First-principles data

Within r2SCAN, orthorhombic BiSbO<sub>3</sub> (P2<sub>1</sub>2<sub>1</sub>2) is found to have a volume of 17.6 Å³/atom.